At the r2SCAN+rVV10 level, orthorhombic TaW (Cmmm, orthorhombic) shows a shear modulus of 80 GPa and a Young's modulus of 219 GPa.

According to DFT (r2SCAN), cubic Rb2NaInF6 (Fm-3m, cubic) has a shear modulus of 26 GPa and a Young's modulus of 64 GPa.

According to DFT (r2SCAN), rhombohedral RuIr (R-3m, rhombohedral) has a shear modulus of 216 GPa and a Young's modulus of 541 GPa.

According to DFT (r2SCAN), Co8Ga7Ge5 (P3m1) has a shear modulus of 72 GPa and a Young's modulus of 185 GPa.